{"formula": "cubic PmPd₂In", "sg": "Fm3̄m", "xc": "r2SCAN meta-GGA", "remark": "4f moments left out", "magnetic moment [μB per atom]": 0.0}
{"formula": "monoclinic Ca₂ZrTiO₆", "sg": "P2₁/c", "xc": "r2SCAN meta-GGA", "E_form [eV per atom]": -3.5}
{"formula": "Sc2TiN3", "sg": "P-3m1", "case": "spin-orbit: if heavy", "xc": "isotropic Eliashberg theory in r2SCAN", "isotropic Eliashberg Tc (r2SCAN, SOC-corrected where applicable) [K]": 0.4}
{"formula": "tetragonal LaBiHf₂O₇", "sg": "P4₃", "case": "temperature: 300", "xc": "r2SCAN meta-GGA", "c-axis lattice thermal conductivity at 300 K from the Boltzmann transport equation with r2SCAN [W m⁻¹ K⁻¹]": 1.11}